Simulation summary

1. clean Cu(111), reaction Hf(NMe2)4 → C8H23HfN4* + H* (by C-H scission; Hf(NMe2)4 = tetrakis(dimethylamido)hafnium) at a full inhibitor layer of 1,2,4-triazole (bound by triazole → C2H2N3* + ½ H2; 5.4 per nm²), less one molecule per cell,, 1.48 nm² periodic slab, gas held at 10 Pa: transition-state theory on rev-vdW-DF2//r2SCAN+rVV10 (remark: not checked against measurements; the inhibitors move aside, over an unknown barrier; with estimated vibrations) kB T² d ln k/dT for the reaction from the adsorbed state at 250 °C 0.52 eV, decadic logarithm of the rate coefficient in s⁻¹ for reaction out of the adsorbed state at 250 °C 8.0, log10 of the rate constant of the reverse reaction in s⁻¹ at 250 °C 3.8, log10 of the reaction probability per surface collision at 250 °C -3.4
2. the gas-phase dissociation BH3(PH3)⁺ → BH3⁺ + PH3: ωB97M-V//ωB97X-D3(BJ) (remark: not checked against measurements) dissociation energy (T = 0 K) 3.27 eV